Simulation summary

formula & symmetry & functional & direct-transition absorption onset at α = 1 × 10⁴ cm⁻¹ [eV] & theoretical onset energy in excess of the band gap E$_{g}$ [eV] & direct-transition absorption onset at α = 10 × 10⁴ cm⁻¹ [eV] & direct optical absorption coefficient α at λ = 589 nm [per μm] & ideal solar conversion efficiency of a 0.5 micron thick PV cell without phonon-assisted absorption [%] \\
\hline
La3BiO6 & R-3 & r2SCAN shifted to the HSE06 gap + spin-orbit coupling & 3.62 & 0.06 & 3.95 & 0.00 & 0.8 \\